Calculated properties

Q: What does HSE06 at r²SCAN's lattice give for Cu on Ga's site next to S on As's site in zinc-blende GaAs (F-43m) (charge -1, C3v symmetry)?
A: The d(S–Cu) at the defect (64-atom host supercell, 1 k-point) is 2.385 angstrom.

Task: estimate the optB88-vdW//rev-vdW-DF2 result for the bond-scission step CH3C(O)2CHC(CH3)O(a) → acac(a) + O(a) on the Rh(100) slab (acac: acetylacetonate) (remark: the same calculation in rev-vdW-DF2 missed its lab check).
Answer: activation energy (Ea) relative to the adsorbed reactant state 0.23 eV

Task: estimate the r²SCAN+rVV10//rev-vdW-DF2 result for the reaction CH3CH2I* → CH3CHI* + H* on Mo(110) precovered with 10.7 CO per nm² (1.12 nm² cell) (remark: not checked against measurements; the layer rearranges into a higher form than its reference, and a lower one may exist; an adsorbed state may be short-lived).
Answer: surface reaction energy ΔE, each adsorbate in its own cell 0.82 eV

Task: estimate the DFT-r2SCAN result for an unsaturated Si bond (backing atoms Ge, Ge, O) in the vicinity of the boundary between HfO2/SiO2 and Si0.75Ge0.25(001) constrained to the Si in-plane lattice parameter (0.4 Å into the Si0.75Ge0.25 from interface 4, the lower (001) face of Si0.75Ge0.25 against SiO2, total charge 0, reaction: Si• + HF → Si-F + H) (remark: one path at one site in one model; the released atom ends up bonded, not free; an end point may not be fully relaxed; more than one step, with one saddle converged; not checked against measurements).
Answer: reverse energy barrier 2.67 eV

Task: estimate the RPBE ΔSCF on r²SCAN+rVV10 geometries result for an O atom (bonded to C, and to Ta of the surface) of intact adsorbed CF3COOH on bare cubic TaN(100), distorted (coverage 0.65 per nm²) (remark: its lab check passed, but had no case like this; the thin slab distorts; the surface is metastable, as it has a lower form; the slab is probably too thin, so it may be 0.4 eV off).
Answer: O 1s BE (vs. EF, one-point calibration to experiment) 531.14 eV

Q: What does DFT-HSE06 give for an Y–Y defect pair (Y_La–Y_La) in A-lanthanum oxide (charge -1, spin 1/2, about C1 symmetry, nucleus: Y with 7 O at 2.22 to 2.95 Å, part of the defect, 5.26 Å from the atom with the most spin) (remark: the defect's images may have set the spin's place; the isotropic part lacks core polarization)?
A: The yttrium-89 principal hyperfine coupling closest to zero is 0.77 MHz, the intermediate-magnitude principal value of the ⁸⁹Y hyperfine tensor is 2.39 MHz and the largest-magnitude principal component of A(⁸⁹Y) is 2.68 MHz.

Q: What does RPBE give for Zr at the Ru(0001)/Ta-terminated WC-type TaN(0001) coincidence interface (one solute atom per 1.01 nm², matched at 16:13 surface cells, rotated by 13.9°, TaN strained by 2.2% and 2.2%) (remark: the same calculation in r2SCAN missed its lab check; an idealized interface, with no sites tried inside the TaN; the conductor would break within itself first)?
A: The free-surface minus interface segregation energy per solute atom (Rice-Wang, negative = embrittling), with the solute on the Ru fracture surface is -1.03 eV.

Task: estimate the PBEsol (partly with r²SCAN force constants) + T-matrix and Boltzmann transport result for a substitutional Se impurity (Se_C) in diamond (carbon) (charge +1, 1 unpaired electron, no free-carrier scattering, 1e20 defects/cm³) (remark: the same calculation in r2SCAN missed its lab check on dopants that give free carriers; leaves out scattering by the defect's spin or reorientation; from a small supercell, whose images affect the defect strongly).
Answer: mean phonon-defect scattering rate τ⁻¹ at 4 THz from the mass perturbation VM alone 2.0 ns⁻¹, mean phonon-defect scattering rate τ⁻¹ at 6 THz from the mass perturbation VM alone 20 ns⁻¹, mean phonon-defect scattering rate τ⁻¹ at 8 THz from the mass perturbation VM alone 240 ns⁻¹, mean phonon-defect scattering rate τ⁻¹ at 12 THz from the mass perturbation VM alone 170 ns⁻¹, mean phonon-defect scattering rate τ⁻¹ at 16 THz from the mass perturbation VM alone 68 ns⁻¹ and mean phonon-defect scattering rate τ⁻¹ at 24 THz from the mass perturbation VM alone 79 ns⁻¹

Q: What does HSE06 ΔSCF on r²SCAN+rVV10 geometries give for a surface O atom (bonded to Si, and to Mn of the adsorbate; 0.3 Å below the adsorbate-free surface's top heavy atom) beside the adsorbed product of the step O-Mn(EtCp)* + H2S → O-Mn(SH)* + EtCpH (earlier: Mn(EtCp)2 binds at O-H and loses EtCp as EtCpH) on α-cristobalite SiO2(101) surface with 4.9 single silanol groups per nm² (coverage 0.61 per nm²) (remark: its lab check passed, but had no case like this; the product may have lower forms)?
A: The O 1s binding energy (referenced to the vacuum level of the adsorbate-free surface, calibrated to one measured line) is 535.93 eV and the ΔBE(O 1s) vs. the substrate peak is -2.02 eV.

Q: What does DFT-HSE06 give for an Y–Mg defect pair (Y_Al–Mg_Al) in wurtzite aluminum nitride (No. 186) (charge +1, spin 1, about C1 symmetry, nucleus: N with 2 Al at 1.88 to 1.91 Å, 1 Mg at 2.10 Å and 1 Y at 2.19 Å, with the most spin)?
A: The p contribution to the site's PAW-sphere spin magnetisation is 0.487 electrons.

Q: What does transition-state theory with Eckart tunneling on PBE0-D3(BJ)//ωB97X-D3(BJ) give for the gas-phase abstraction AlH(CH3)2 + O → AlH(CH2)(CH3) + OH (remark: in ωB97M-V at 300 °C it's limited by collisions, so only an upper bound; overstated, as the saddle lies below the reactants; the pair may be trapped as a complex)?
A: The base-10 logarithm of the limiting high-pressure rate constant k∞ in cm³ molecule⁻¹ s⁻¹ at 100 °C is -9.2, the base-10 logarithm of the limiting high-pressure rate constant k∞ in cm³ molecule⁻¹ s⁻¹ at 200 °C is -9.2, the base-10 logarithm of the limiting high-pressure rate constant k∞ in cm³ molecule⁻¹ s⁻¹ at 300 °C is -9.1 and the base-10 logarithm of the limiting high-pressure rate constant k∞ in cm³ molecule⁻¹ s⁻¹ at 400 °C is -9.1.

Q: What does DFT-r2SCAN give for an O atom (of a hydroxyl; neighbours Ga at 1.88 Å (which has 4 O), Ga at 1.88 Å (5 O); H at 1.015 Å; 1.01 Å from the defect) at interstitial H (charge -1; as a hydroxyl; nearest metals Ga at 2.4 Å, Ga at 2.4 Å, Ga at 2.5 Å, Ga at 3.0 Å and Ga at 3.2 Å) in amorphous Ga2O3 (remark: not checked against measurements; a learned potential made the glass; metals trap two of the electrons; without the cell's charged background, about 0.2 eV higher per unit of positive charge; with the core hole its sign may differ)?
A: The ΔEB(O 1s, initial state) with respect to the pristine-film O average is 0.94 eV and the initial-state contribution to the O 1s binding energy shift, referenced to the same atom with no defect present is 1.10 eV.

Q: What does ωB97X-D3(BJ) give for the transition state for the gas-phase protolysis reaction SiH2Cl2 + CH3SH → SiHCl2SCH3 + H2 (singlet path)?
A: The interatomic distance of the nascent H-H bond is 1.18 angstrom and the Mayer bond order of the forming H-H bond is 0.26.

Task: estimate the DFT-HSE06 result for a vacancy–Hf defect pair (V_Al–Hf_Al) in alpha-alumina (charge 0, spin 1, about C1 symmetry, nucleus: Al with 6 O at 1.84 to 1.99 Å, 3.38 Å from the atom with the most spin) (remark: the isotropic part lacks core polarization).
Answer: isotropic hyperfine parameter a for ²⁷Al -9.89 MHz and ²⁷Al anisotropic hyperfine constant b (A∥ = a + 2b) 0.58 MHz

Task: estimate the DFT-HSE06 result for an O interstitial defect near the Al2O3–GaN(0001) interface (5.9 Å into the GaN from interface 1, the Ga face, (0001), of GaN against Al2O3, bonded to 4 Ga at charge +2, bonded to 3 Ga + 1 N at charge 0) (remark: one site in one model; includes a wider rearrangement of the stack; the defect moves or rebonds away from this site; this method missed its lab check; includes rebonding).
Answer: ε_vert(+1→0) − E_VBM(GaN) 2.98 eV, relaxation energy after the vertical transition from charge +1 to 0 1.41 eV, ε_vert(0→+1) − E_VBM(GaN) -0.29 eV, relaxation energy after the vertical transition from charge 0 to +1 1.86 eV and offset ΔQ of the potential energy minima in the configuration coordinate diagram, +1/0 13.0 amu^½ Å

Q: What does r²SCAN+rVV10 give for a wurtzite-type Ga0.67Sc0.33N(0001) capacitor with Ta-terminated TaC(111) electrodes at zero bias (8 cation planes thick, ordered alloy with zigzag chains of the rarer cation, rock-salt TaC strained to fit the film, abrupt single-domain model) (remark: not checked against measurements)?
A: The fraction of the bulk out-of-plane polarization retained at the center of the film is 98 %.

Task: estimate the HSE06 on r²SCAN geometries result for an O atom (bonded to 1 In and 2 Zn; 2.97 Å from the defect) at an O vacancy holding two H (charge +2; as one H on metal and a hydroxyl; the missing O was bonded to 2 Ga and 1 Zn; nearest metals Ga at 1.8 Å, Ga at 1.9 Å, Zn at 2.6 Å, Zn at 3.2 Å and Ga at 3.4 Å) in a-InGaZnO (In:Ga:Zn = 1:3:6) (remark: such values missed their lab check; a learned potential made the glass).
Answer: ¹⁷O quadrupole coupling constant (C_Q) 5.42 MHz

Q: What does rev-vdW-DF2 give for Sc(Me-amd)3 adsorbed on Al/Sc-terminated Al3Sc(111) precovered with 3.4 C2H5 per nm² (2.03 nm² cell, Me-amd: N,N'-dimethylacetamidinate)?
A: The adsorbate net charge from Bader charge analysis is -0.54 e, the adsorption-induced work function change is -0.68 eV and the highest harmonic vibrational frequency of the adsorbate is 3084 cm^-1.

Task: estimate the ωB97X-D3(BJ) result for the prereaction complex for the ligand exchange WCl5(g) + Al(C2H5)3(g) → W(C2H5)Cl4(g) + Al(C2H5)2Cl(g) (doublet).
Answer: Nα − Nβ on the first reactant fragment 0.98

Q: What does HSE06 (partly with r²SCAN force constants) + T-matrix and Boltzmann transport give for a B substitutional on In (B_In) in c-indium oxide (C2-symmetric In site, charge +3, 1 unpaired electron, B relaxed off the site, no free-carrier scattering) (remark: the same calculation in r2SCAN missed its lab check on dopants that give free carriers; the defect's scattering is probably a little low; leaves out scattering by the defect's spin or reorientation; rough, as it's largely extrapolated to long waves)?
A: The lattice thermal conductivity (LTC) with 1 × 10^21 defects/cm^3 at T = 300 K is 4.89 W/mK.

Task: estimate the LAK on r²SCAN geometries result for an O atom (bonded to 4 In; 2.98 Å from the defect) at an O vacancy holding one H (charge +1; as H on metal; the missing O was bonded to 2 In and 2 Ga; nearest metals Ga at 1.9 Å, In at 2.1 Å, In at 2.3 Å, Ga at 2.5 Å and Ga at 3.7 Å) in amorphous In-Ga mixed oxide with a molar In-to-Ga ratio of 1:2 (remark: such values missed their lab check; a learned potential made the glass; the structure isn't a minimum in HSE06).
Answer: ¹⁷O quadrupole coupling constant (C_Q) -2.80 MHz

Q: What does DFT-HSE06 give for an Os substitutional on Ti (Os_Ti) in tetragonal strontium titanate (No. 140) (charge 0, spin 1, about C1 symmetry, nucleus: O with 1 Os at 1.94 Å, 1 Ti at 2.00 Å and 3 Sr at 2.68 to 2.78 Å, 1.94 Å from the atom with the most spin) (remark: some of the distortion may be the host's own)?
A: The p contribution to the site's PAW-sphere spin magnetisation is 0.102 electrons.

Task: estimate the optB86b-vdW on r²SCAN geometries result for Pd solute in hafnium (No. 194) (remark: the same calculation in r2SCAN missed its lab check).
Answer: equilibrium Ea for interstitial diffusion, from the ground-state site 2.42 eV

Q: What does DFT-r2SCAN give for a Ta substitutional on Al (Ta_Al) in vanadium aluminum carbide (No. 194) (remark: not checked against measurements)?
A: The dissolution energy of Ta with elemental bulk Ta and Al as reference states is 0.92 eV.